gaseous Zr(OiPr)4, name: tetraisopropoxozirconium
functional: binary-encounter-Bethe (BEB) theory on Hartree-Fock orbitals with an ωB97M-V threshold
remark: not checked against measurements; Hartree-Fock's electronic state may differ from DFT's
total electron impact ionisation cross-section at 70 eV: 41.2 Å²
total electron impact ionisation cross-section at 100 eV: 40.9 Å²
total electron impact ionisation cross-section at 200 eV: 33.3 Å²
total electron impact ionisation cross-section at 500 eV: 19.9 Å²
total electron impact ionisation cross-section at 1000 eV: 12.1 Å²

supported Rh_4 cluster on θ-TaN(0001) terminated by a complete NH layer at the next N positions, unreacted with the surface
functional: PBEsol
remark: the same calculation in r2SCAN+rVV10 missed its lab check; a lower flat form between the capping groups may have been missed; rests on an intact structure that is metastable against reacting with the surface; an idealized termination
energy of the heaped or upright form less the flat-lying form: -1.74 eV

InGaZnO4 (amorphous), In atom (with a share of the trapped electrons; neighbours O at 2.10, 2.17 and 2.22 Å; nearest metal Ga at 2.57 Å; 5.11 Å from the defect) at an O vacancy holding one H (charge -1; as H on metal; the missing O was bonded to 1 In, 1 Ga and 2 Zn; nearest metals Zn at 1.9 Å, Zn at 2.1 Å, In at 2.7 Å, Ga at 2.7 Å and Zn at 3.1 Å)
functional: r2SCAN
remark: such values missed their lab check, which had only other elements; a learned potential made the glass; metals trap two of the electrons, and in HSE06 such forms are almost never as stable as charge +1
¹¹⁵In nuclear quadrupole coupling constant (C_Q): -337 MHz
electric-field-gradient (EFG) asymmetry η: 0.64

clean Cu(111) surface, reaction Hf(NMe2)4 → C8H23HfN4* + H* (by C-H scission; Hf(NMe2)4 = tetrakis(dimethylamido)hafnium) at a full inhibitor layer of methanesulfonic acid (bound by MeSO3H → CH3SO3* + ½ H2; 5.4 per nm²), less one molecule per cell,, 1.48 nm² cell, gas at 10 Pa
functional: transition-state theory on optB88-vdW//r2SCAN+rVV10
remark: not checked against measurements; an unconfirmed saddle; assumes that the H is carried off; the inhibitors move aside, over an unknown barrier; the reference layer relaxed to a lower form; with estimated vibrations
log10 of the net rate per site in s⁻¹ at 150 °C, for this reaction in the absence of competing ones: 4.1
log10 of the net rate per site in s⁻¹ at 250 °C, for this reaction in the absence of competing ones: 3.9
log10 of the net rate per site in s⁻¹ at 350 °C, for this reaction in the absence of competing ones: 2.8

near-interfacial V_O defect with one F atom added, a-SiO2 on a-InGaZnO4, 6.4 Å into the amorphous InGaZnO4 from interface 1
functional: HISS
remark: one site in one model; shallow levels aren't counted
Fermi-level-independent charge state in the band gap of amorphous InGaZnO4: 1 e

R-stacked WS2(top)/MoS2(bottom) bilayer in the AbA CaC registry, sites lettered from the bottom, anions in capitals, strained to a common lattice, doped by two symmetric gates, carriers at 300 K, atoms held fixed
functional: rev-vdW-DF2 with spin-orbit coupling
remark: not checked against measurements; rough if the carriers fill a light pocket
Fermi energy minus valence-band-edge energy at a sheet hole density of 3×10¹³ cm⁻²: -69 meV
Fermi energy minus valence-band-edge energy at a sheet hole density of 1×10¹³ cm⁻²: -9 meV
Fermi energy minus valence-band-edge energy at a sheet hole density of 0.3×10¹³ cm⁻²: 31 meV
EF − E_CBM at an electron doping of 0.3×10¹³ cm⁻²: -53 meV
EF − E_CBM at an electron doping of 1×10¹³ cm⁻²: -27 meV
EF − E_CBM at an electron doping of 3×10¹³ cm⁻²: 8 meV

amorphous SiO2 surface bearing 4.1 OH groups per nm², MoO2Cl2 adsorbed on a full inhibitor layer of aniline (bound by aniline + OH* → C6H6N* + H2O; 3.4 per nm²), 1.45 nm² cell, gas at 10 Pa
functional: transition-state theory on r2SCAN+rVV10
remark: not checked against measurements; one patch of a glass that a learned potential made; the slab has a lower form; with estimated vibrations
common logarithm of the fraction of sites occupied by the intact molecule at equilibrium at 400 °C, disregarding reactions: -8.9

bixbyite In2O3, In-site vacancy (V_{In}), on the In site with 6 O neighbours at a mean 2.19 Å, net spin 2 μB at charge +1 and 1 μB at charge 0
functional: HSE06 + one-dimensional multiphonon theory
remark: the same atoms are lower as another defect; the carrier changes its orbital on the way; other routes probably dominate; depends on where the coupling is taken; such values missed their lab check badly, and real capture can be far faster
direct MPE electron capture cross section at room temperature (initial charge +1): 1e-15 cm²
direct MPE electron capture cross section at 150 K (initial charge +1): 5.8e-16 cm²
direct MPE electron capture cross section at 450 K (initial charge +1): 1.5e-15 cm²
direct multiphonon rate coefficient for electron capture at room temperature into the defect with initial charge q = +1: 2.6e-08 cm³/s
apparent activation energy for thermally activated electron capture, from σn(T) near 300 K, capture at charge +1: 0.03 eV

added La atom in a-SiO2, charge +3, Fermi level at mid-gap, mean over cells' lowest sites
functional: r2SCAN
remark: not checked against measurements; a learned potential made the glass
formation energy with μ_La = E(bulk La): -0.10 eV
formation energy with μ_La set to the energy of an isolated La atom: -4.03 eV

reaction AlCl2(NH3)⁺(g) → AlCl(NH3)⁺(g) + Cl(g)
functional: ωB97M-V//ωB97X-D3(BJ)
remark: not checked against measurements
dissociation energy D_0: 4.89 eV

the hcp Ru(0001) / L12 Al3Sc(111) junction, listed from the bottom up, matched at 13:3 surface cells, strained by up to 1.3%, each crystal's close-packed rows turned from the last one's by 16°
functional: LAK + Landauer transport
remark: the same calculation in r2SCAN missed its lab check on sharp joins of pure metals; an idealized interface
resistance-area product: 1.52 fΩ m²
electron reflection coefficient R (mean), bottom Ru side incidence: 78.2 %
mean reflection probability, electrons incident from upper Al3Sc: 33.2 %
Landauer G/A: 0.3656 ×10¹⁵ S/m²

bulk monoclinic (P21/c) HfO2, clamped to the polar phase's lattice in its (001) plane, twofold axis a along the polar phase's long axis
functional: r2SCAN+rVV10
remark: not checked against measurements
energy relative to the polar phase at that lattice: -40 meV per formula unit

gas-phase dissociative ionization e⁻ + GeMe(NH2)2 → Ge(NH2)2⁺ + CH3 + 2 e⁻
functional: r2SCAN-D4//ωB97X-D3(BJ)
remark: not checked against measurements
thermodynamic energy threshold E_thr at 0 K: 9.51 eV

OH⁻-induced splitting of Ge(OH)2F-SiH3 (SiGe model cluster) at its Ge–Si bond under aqueous conditions, 3 further explicit waters, etchant at 1 mol/L, an alternative to the lowest path found, associative path
functional: LC-ωPBE-D3(BJ)/SMD//B3LYP-D4
remark: this method missed its lab check; ωB97M-V's barriers for Ge and SiGe are far above those from measured etch rates
activation free energy at 25 °C (largest rise from the reactants or any earlier minimum): 126.4 kJ mol⁻¹

Ag adatom on free-standing monolayer 2H-WSe2
functional: dielectric-dependent range-separated hybrid r2SCAN
charge state with the lowest formation energy at midgap EF: 0.00 e
most positive stable charge state: 1 e
minimum stable charge state: -1 e

Si3N4, recoil event initiated on the silicon sublattice, β-Si3N4 structure, bonded to 4 N, 182-atom cell at 0 K, kicked along [-0.9 -0.1 1 -0.09], 56° from pointing at a bonded neighbour, on a line that passes 1.3 Å from the N atom 3.0 Å ahead, one trajectory after a recoil of 81 eV
functional: r2SCAN molecular dynamics
recoil atom kinetic energy after 37.07 fs: 6.07 eV
recoil atom kinetic energy after 55.72 fs: 2.19 eV

Sn substituting for Cu at the (101)[010] symmetric tilt grain boundary in θ-CuAl2, 4.34 solute atoms per nm²
functional: PBEsol + Landauer transport
remark: the same calculation in r2SCAN missed its lab check on pure metals' clean boundaries; a lower structure of the clean boundary exists; the solute changed the boundary's structure; may not be converged
solute-induced increase in specific grain boundary resistance: 0.253 fΩ m²
resistance-area product: 0.891 fΩ m²
R̄: 47.4 %
Landauer G/A: 0.5323 ×10¹⁵ S/m²

In adatom on a free-standing 1T-SnS2 monolayer containing a single top-layer S vacancy
functional: r2SCAN+rVV10
remark: not checked against measurements
activation energy for passing through the sheet from above, starting from the landing site: 1.92 eV
penetration barrier from below, relative to the landing site: 2.14 eV
penetration barrier through the sheet from the most stable site: 2.18 eV

gaseous GeH2(NHMe2), name: (dimethylamine)dihydridogermanium
functional: PBE0-D3(BJ)//ωB97X-D3(BJ)
remark: not checked against measurements
vertical ionization potential: 7.62 eV
AIE: 7.00 eV
adiabatic electron affinity for forming the anion as weakly bound fragments: 0.25 eV
VDE of the anion (dissociated into weakly bound fragments): 1.43 eV

gaseous MoCl2(OMe), name: dichloro(methoxo)molybdenum
functional: ωB97M-V//ωB97X-D3(BJ)
cation energy change on optimisation from the neutral molecule's geometry: -0.73 eV
energy change on structural relaxation of the anion after vertical electron attachment: -0.57 eV

a-InGaZnO (In:Ga:Zn = 2:1:3), Zn atom (bonded to 4 O; 3.28 Å from the defect) at interstitial H (charge -1; as a hydroxyl; nearest metals In at 2.5 Å, Zn at 2.7 Å, In at 2.8 Å, In at 2.8 Å and In at 3.1 Å)
functional: r2SCAN
remark: not checked against measurements; a learned potential made the glass; it may ionize in a larger cell; metals trap two of the electrons, and in HSE06 such forms are almost never as stable as charge +1; includes a lasting rearrangement of the glass; without the cell's charged background, about 0.2 eV higher per unit of positive charge; with the core hole its sign may differ
initial-state Zn 1s core-level shift (CLS) from the mean Zn binding energy in the defect-free film: 0.10 eV
Zn 1s binding energy shift without final-state effects, relative to the same atom in the absence of the defect: -0.02 eV

CH3NH2 adsorbed on Co(0001)
functional: detailed balance with unit sticking on rev-vdW-DF2
remark: this method missed its lab check on binding energies
desorption rate constant at 200 °C, log10(k/s⁻¹): 6.1
desorption rate constant at 300 °C, log10(k/s⁻¹): 7.9
desorption rate constant at 400 °C, log10(k/s⁻¹): 9.1

aqueous [Cu(C7H6N2)(H2O)2]⁺ ion, T-shaped, singlet, ligand bound by 1 ring N, protonated at ring N; ligand, in any protonation state: benzimidazole
functional: ωB97M-V/SMD//B3LYP-D4 with 12 explicit outer waters
total IAO charge on the outer water molecules: 0.26 e

amorphous In-Ga-Zn oxide (In:Ga:Zn = 1:3:2), O atom (bonded to 1 In, 1 Ga and 2 Zn; 2.96 Å from the defect) at interstitial H (charge +1; as a hydroxyl; nearest metals Zn at 2.5 Å, In at 2.7 Å, Zn at 2.8 Å, Ga at 3.0 Å and Zn at 3.0 Å)
functional: r2SCAN
remark: not checked against measurements; a learned potential made the glass; without the cell's charged background, about 0.2 eV higher per unit of positive charge; with the core hole its sign may differ
initial-state O 1s core-level shift (CLS) from the mean O binding energy in the defect-free film: 0.54 eV
O 1s binding energy shift without final-state effects, relative to the same atom in the absence of the defect: -0.05 eV

PF3 adlayer on the Pt(111) surface, 1.29 nm² cell
functional: r2SCAN+rVV10//rev-vdW-DF2
mean adsorption energy (per adsorbate, negative for favorable adsorption) at a surface density of 0.8 nm⁻²: -2.27 eV
mean adsorption energy (per adsorbate, negative for favorable adsorption) at a surface density of 1.6 nm⁻²: -2.27 eV
mean adsorption energy (per adsorbate, negative for favorable adsorption) at a surface density of 2.3 nm⁻²: -2.26 eV
mean adsorption energy (per adsorbate, negative for favorable adsorption) at a surface density of 3.1 nm⁻²: -2.25 eV
mean adsorption energy (per adsorbate, negative for favorable adsorption) at a surface density of 3.9 nm⁻²: -2.25 eV
mean adsorption energy (per adsorbate, negative for favorable adsorption) at a surface density of 4.7 nm⁻²: -2.21 eV

2H-MoS2 in P63/mmc, Na on Mo's site
functional: r2SCAN+rVV10 with HSE06 band edges
remark: a lower state may be missing
(2−/−) thermodynamic transition level above the valence band edge: 0.94 eV
(2−/−) thermodynamic transition level below the conduction band edge: 0.54 eV

surface reaction Al(N(CH3)2)(acac)(ads) → Al(acac)(ads) + N(CH3)2(ads) on the Al/Co termination of CoAl(110), acac: acetylacetonate
functional: harmonic transition-state theory on r2SCAN+rVV10//rev-vdW-DF2
remark: the same calculation in rev-vdW-DF2 missed its lab check on barriers; the slab's lower magnetic state isn't used
base-10 logarithm of the forward reaction rate constant in s⁻¹ at 200 °C: 4.6
base-10 logarithm of the forward reaction rate constant in s⁻¹ at 300 °C: 6.1
base-10 logarithm of the forward reaction rate constant in s⁻¹ at 400 °C: 7.0
base-10 logarithm of the per-site reverse rate constant in s⁻¹ at 300 °C and unit coverages: 7.9

AlN, layered hexagonal, buckling suppressed by constraint, cation-site dopants Mg (4.17%) and Ta (2.08%), stress-free, one quasi-random Al45Mg2TaN48 cell
functional: LDA
remark: not checked against measurements
a: 3.293 angstrom
cell parameter c: 4.122 angstrom

HF2⁻-induced splitting of SiH2(OH)-Ge(SiH3)3 (SiGe model cluster) at its Si–Ge bond under aqueous conditions, 3 further explicit waters, etchant at 1 mol/L, associative path
functional: ωB97M-V/C-PCM//B3LYP-D4
remark: this method missed its lab check
ΔG(separated reactants → reactant complex) at 25 °C: 22.9 kJ mol⁻¹
free-energy difference at 25 °C (first intermediate, an adduct, minus separated reactants): 26.0 kJ mol⁻¹
ΔG of the second intermediate vs. separated reactants (bond broken, new group bound to the center, 25 °C): -1.1 kJ mol⁻¹
ΔG‡ for H transfer via TS3 measured from the separated reactants at 25 °C: 19.9 kJ mol⁻¹
free energy of the product complex with respect to the isolated reactants at 25 °C: -75.8 kJ mol⁻¹

pair of neutral K and Pd atoms in vacuum, lowest electronic state found, head-on collision, by centre-of-mass energy
functional: scalar-relativistic LDA
remark: not checked against measurements
apsis of the collision at 1 eV: 1.767 angstrom
apsis of the collision at 3 eV: 1.670 angstrom
apsis of the collision at 10 eV: 1.494 angstrom
apsis of the collision at 30 eV: 1.285 angstrom
apsis of the collision at 100 eV: 1.026 angstrom
apsis of the collision at 300 eV: 0.804 angstrom

MoSi2 in I4/mmm, Ru on Si's site
functional: PBEsol on r2SCAN geometries
remark: not checked against measurements; may not be converged with the cell's size
E_sol(Ru), μ_Ru = E_bulk(Ru), μ_Si = E_bulk(Si): 3.62 eV

the reaction Mo(NH2)Cp2* → Mo(NH2)(Cp)* + (Cp)* on Mo/N-terminated β-Mo2N(001)
functional: r2SCAN+rVV10//rev-vdW-DF2
remark: this method puts whole depositions too far uphill
reaction energy with each species adsorbed separately: -0.70 eV